DFT results

| formula | symmetry | system | functional | result |
|---|---|---|---|---|
| Mg2AsN3 | Cmc21 | at 300 K | r²SCAN | a-axis lattice thermal conductivity 40 W/m-K; κL,b 41 W/m-K; κph ∥ c 49 W/m-K |
| monoclinic InGeF7 | P2_1 | - | r²SCAN | refractive index n for polarisation along θ = 83° from z, φ = 0° from x 1.513; refractive index n for polarisation along θ = 7° from z, φ = 180° from x 1.519; index of refraction for b-polarized light 1.523 |